Simulation summary

orthorhombic MgZnNBr [Pnma] was studied in r2SCAN, where its volume equals 19 Å³ per atom. Within r2SCAN+rVV10, orthorhombic Tl₂HgTe₄ (thallium mercury telluride) [Fddd] is found to have a volume of 35 Å³ per atom. triclinic Ca₂Fe₃O₈ (calcium iron oxide) [P1̄] was studied in r2SCAN, where its volume equals 12 Å³ per atom. orthorhombic zirconium cobalt hydride (ZrCoH₃) [Cmcm] was studied in PBE, where its volume equals 8 Å³ per atom.